{"formula": "single layer of SnS-type SnS", "case": "at -2% strain along the armchair axis with the other axis held, uniform polarization reversal at fixed lattice", "xc": "r2SCAN+rVV10", "remark": "not checked against measurements", "energy barrier for polarization reversal [meV per 4-atom cell]": 65.00}